C-type yttrium(III) oxide, O–O defect pair (O<sub>i</sub>–O<sub>i</sub>)
functional: HSE06
transition level above valence band (+2/+1): 0.40 eV
transition level below conduction band (+2/+1): 5.26 eV
transition level above valence band (+1/0): 0.90 eV
transition level below conduction band (+1/0): 4.76 eV
transition level above valence band (0/-2): 1.92 eV
transition level below conduction band (0/-2): 3.74 eV

Sn3GeO5 in P21, (001) surface, ending in half a plane of Sn over Sn, from the bulk band edges
functional: r2SCAN
electron affinity: 2.85 eV

VOF3 in P21/c, (001) surface, ending in F over O, from the bulk band edges
functional: r²SCAN+rVV10
ionization potential: 10.18 eV

MgO in Fm-3m, Sc on Mg's site next to interstitial H
functional: HSE06
remark: at or just beyond a band edge in HSE06
transition level above valence band (0/-1): 6.84 eV
transition level below conduction band (0/-1): -0.30 eV

In<sub>2</sub>GeSe in I-42d, In-site vacancy (V<sub>In</sub>), in the growth that favours it most
functional: r²SCAN+rVV10 with HSE06 band edges
remark: further charges may be stable
formation energy with Fermi level in mid gap: 2.19 eV

SnS<sub>2</sub> (tin(IV) sulfide) in Fd-3m, F-on-S substitution (F<sub>S</sub>)
functional: HSE06
remark: further charges may be stable
transition level above valence band (+1/0): 2.03 eV
transition level below conduction band (+1/0): 0.04 eV

Ni<sub>3</sub>PtSi<sub>4</sub> in P2<sub>1</sub>/m, neutral Si-site vacancy (V<sub>Si</sub>), site 2e at 0.68 0.25 0.7, Si-rich
functional: r2SCAN
unrelaxed formation energy: 1.60 eV
change of net moment: 0.0 μB

HfSnO<sub>4</sub> in Cmmm, Sn-site vacancy (V<sub>Sn</sub>)
functional: r²SCAN with HSE06 band edges
unpaired electrons (charge -4): 0.00